First-principles data

r2SCAN+U gives NaMn(CO3)(PO4) (P21) a hole mass (along b) of 2.5 m_e, a hole mass (at 29° from [10−1]) of 21 m_e and a hole mass (at 2° from [101]) of 40 m_e. r2SCAN+rVV10 predicts that CsRb2Au3Sb2 (R-3m) has a volume of 33.1 Å³ per atom. DFT (r2SCAN) gives YbNiGa2 (Cmcm) a permittivity at 633 nm (ε1) of -2.2 and a permittivity at 633 nm (ε2) of 15. DFT (r2SCAN) predicts that Hf4PtZn3 (Pmm2) has a states at the Fermi level per eV per atom of its element (Hf 5d) of 1.02, a states at the Fermi level per eV per atom of its element (Pt 5d) of 0.25 and a states at the Fermi level per eV per atom of its element (Zn 3d) of 0.024. DFT (r2SCAN) predicts that Ta3Mn3C (I4_1md) has an electrons per atom (filled shells, Ta 5d) of 4.0, a band centre from the Fermi level (filled shells, Ta 5d) of -2.60 eV, an electrons per atom (filled shells, Mn 3d) of 5.7, a band centre from the Fermi level (filled shells, Mn 3d) of -2.71 eV, an electrons per atom (filled shells, C 2p) of 3.3 and a band centre from the Fermi level (filled shells, C 2p) of -4.54 eV. r2SCAN+rVV10 gives Y5SbSe5 (C2/m) a resistivity times mean free path along worst axis of 33.6 ×10⁻¹⁶ Ω m². r2SCAN+rVV10 predicts that Cs2PdH4 (P4_2/mnm) has an electron mass (in the ab plane) of 2.6 m_e and an electron mass (along c) of 0.59 m_e. hybrid DFT (HSE06) gives ordered AgTe0.5S0.5 (C2) a calculated band gap with spin-orbit coupling of 0.00 eV.